Computed values

ZnGa2GeN4 (space group Pmn2_1) by Boltzmann equation in r2SCAN → share of the lattice thermal conductivity that is tunnelling between modes at 300 K by the Boltzmann equation in r2SCAN 0.24 %, ratio of the best direction's lattice thermal conductivity to the worst's at 300 K by the Boltzmann equation in r2SCAN 1.09, lattice thermal conductivity in its worst direction at 300 K by the Boltzmann equation in r2SCAN 89.44 W/(m K), mean width of the phonons, as a share of their frequency, at 300 K by the Boltzmann equation in r2SCAN 0.44 %, mean lattice thermal conductivity at 300 K by the Boltzmann equation in r2SCAN 93.07 W/(m K), mean lattice thermal conductivity in r2SCAN at 300 K in grains of 20 nm 9.6 W/(m K)
ordered Ga0.5Al0.5N (space group P3m1) by Boltzmann equation in r2SCAN → share of the lattice thermal conductivity that is tunnelling between modes at 300 K by the Boltzmann equation in r2SCAN 0.00 %, ratio of the best direction's lattice thermal conductivity to the worst's at 300 K by the Boltzmann equation in r2SCAN 1.61, lattice thermal conductivity in its worst direction at 300 K by the Boltzmann equation in r2SCAN 132.79 W/(m K), mean width of the phonons, as a share of their frequency, at 300 K by the Boltzmann equation in r2SCAN 0.30 %, mean lattice thermal conductivity in r2SCAN at 300 K 186.4 W/(m K)
LaCuTeSe (space group P2_1/c) by Boltzmann equation in r2SCAN+rVV10 → share of the lattice thermal conductivity that is tunnelling between modes at 300 K by the Boltzmann equation in r2SCAN 9.75 %, ratio of the best direction's lattice thermal conductivity to the worst's at 300 K by the Boltzmann equation in r2SCAN 1.90, lattice thermal conductivity in its worst direction at 300 K by the Boltzmann equation in r2SCAN 1.27 W/(m K), mean width of the phonons, as a share of their frequency, at 300 K by the Boltzmann equation in r2SCAN 2.57 %, mean lattice thermal conductivity at 300 K by the Boltzmann equation in r2SCAN 1.77 W/(m K)
LaCo4Sn3Sb9 (space group R3) by Boltzmann equation in r2SCAN+rVV10 → share of the lattice thermal conductivity that is tunnelling between modes at 300 K by the Boltzmann equation in r2SCAN 4.28 %, ratio of the best direction's lattice thermal conductivity to the worst's at 300 K by the Boltzmann equation in r2SCAN 1.08, lattice thermal conductivity in its worst direction at 300 K by the Boltzmann equation in r2SCAN 4.14 W/(m K), mean width of the phonons, as a share of their frequency, at 300 K by the Boltzmann equation in r2SCAN 0.73 %, mean lattice thermal conductivity at 300 K by the Boltzmann equation in r2SCAN 4.25 W/(m K)
RbSnBi (space group P63mc) by Boltzmann equation in r2SCAN → share of the lattice thermal conductivity that is tunnelling between modes at 300 K by the Boltzmann equation in r2SCAN 3.44 %, ratio of the best direction's lattice thermal conductivity to the worst's at 300 K by the Boltzmann equation in r2SCAN 1.43, lattice thermal conductivity in its worst direction at 300 K by the Boltzmann equation in r2SCAN 1.13 W/(m K), mean width of the phonons, as a share of their frequency, at 300 K by the Boltzmann equation in r2SCAN 2.00 %, mean lattice thermal conductivity in r2SCAN at 300 K 1.45 W/(m K)
NaRhGeO4 (space group Pmmn) by Boltzmann equation in r2SCAN → share of the lattice thermal conductivity that is tunnelling between modes at 300 K by the Boltzmann equation in r2SCAN 4.34 %, ratio of the lattice thermal conductivity in r2SCAN at 300 K in the best direction to that in the worst 7.2, lattice thermal conductivity in r2SCAN at 300 K in the worst direction 2.17 W/(m K), mean width of the phonons, as a share of their frequency, in r2SCAN at 300 K 1.5 %, mean lattice thermal conductivity at 300 K by the Boltzmann equation in r2SCAN 10.54 W/(m K)
MnAlSi (space group I4mm) by Boltzmann equation in r2SCAN → share of the lattice thermal conductivity that is tunnelling between modes at 300 K by the Boltzmann equation in r2SCAN 0.35 %, ratio of the best direction's lattice thermal conductivity to the worst's at 300 K by the Boltzmann equation in r2SCAN 1.16, lattice thermal conductivity in its worst direction at 300 K by the Boltzmann equation in r2SCAN 32.18 W/(m K), mean width of the phonons, as a share of their frequency, at 300 K by the Boltzmann equation in r2SCAN 0.50 %, mean lattice thermal conductivity in r2SCAN at 300 K 35.64 W/(m K)
MgHg2CdTe4 (space group I-42m) by Boltzmann equation in r2SCAN+rVV10 → share of the lattice thermal conductivity that is tunnelling between modes at 300 K by the Boltzmann equation in r2SCAN 13.44 %, ratio of the best direction's lattice thermal conductivity to the worst's at 300 K by the Boltzmann equation in r2SCAN 1.42, lattice thermal conductivity in its worst direction at 300 K by the Boltzmann equation in r2SCAN 0.52 W/(m K), mean width of the phonons, as a share of their frequency, at 300 K by the Boltzmann equation in r2SCAN 6.20 %, mean lattice thermal conductivity at 300 K by the Boltzmann equation in r2SCAN 0.67 W/(m K)